Pt₅Zn₂Al [Pbam], (100) surface plane, 5.4 Å thick by PET-OMat-S (machine-learned potential) → surface formation energy 1.62 J/m2
Sn₂TeSe₆ [C2/m] by r2SCAN+D3(BJ) → volume 26.9 A^3/atom
Hf₄InGaN₂ [P-6m2] by GGA-PBEsol → volume 15.8 A^3/atom
Ag₉Ga₂Sn [P4/mmm], V_Ag[0] defect (site 4 of 4), 24-site supercell by OFR2 (remark: doubtful) → density of electronic states g(E) within roughly 0.4 eV on either side of the Fermi level 0.363 states/eV per atom
Mg₂IrAl₃ [R-3m] by MS-PBEl → density of electronic states g(E) within roughly 0.4 eV on either side of the Fermi level 0.344 states/eV per atom
Fe₂Pt₃Ni [P4/mmm], (110) surface plane, 5.7 Å thick by HSEsol → computed band gap Eg 0.00 eV
Y₂Zn₂Al, (100) surface slab, slab thickness of about 10 Å, indexed in the ordered cell, Y atoms nearest the surface replaced with La by HSE → computed band gap Eg 0.00 eV
Ba₂InO₃Cl [P4/nmm] by HSE → volume 19.3 A^3/atom
MgIn4Ga4 [I4/mmm] by DFT-LDA → computed band gap Eg 0.00 eV
FePt₂Ni [I-4m2] by PET-OMat-S (machine-learned potential) (remark: without LO-TO splitting) → highest phonon wavenumber at q = 0 (without LO–TO splitting) 213 cm-1
CaAlSi [I41md], Ga substituting for Si, 1 in 10 by SevenNet-0 (machine-learned potential) → ΔE_sub 0.09 eV
NbWGeSi₃ [P4mm], W_Nb[0] defect, pure-element reservoirs, 24-atom supercell by r2SCAN+rVV10 (remark: doubtful: it includes the strain energy of another functional's geometry) → E_f 0.68 eV
Sc₆Sb₂As₃Te [C2/m], V_Sc[0] defect (next to 3 As, 1 Sb and 2 Te), 36-site supercell by r²SCAN → average outward displacement of the defect's nearest neighbors 0.020 angstrom, maximum host-atom displacement 0.072 angstrom
phenacite-type trigermanium tetranitride, Sc_Ge defect, 1 out of 12 by GGA-PBEsol (remark: doubtful: the moment doesn't fit the electron count, so bands are partly filled on this k-mesh) → total magnetic moment per cell 0.837 Bohr magnetons, largest single-site spin moment (m_max) 0.165 Bohr magnetons
Nb₅Pd₂ [I4/mmm], Hᵢ[0] defect, 35-site supercell by r²SCAN → density of electronic states g(E) within roughly 0.4 eV on either side of the Fermi level 0.832 states/eV per atom
cobalt indate (CoIn₂O₄) [Fd-3m], V_In[0] defect, 28-site supercell by GGA-PBEsol → density of electronic states g(E) within roughly 0.4 eV on either side of the Fermi level 0.379 states/eV per atom, near-EF spin polarization -98.31 %, total magnetic moment per cell 15 Bohr magnetons, largest single-site spin moment (m_max) 2.694 Bohr magnetons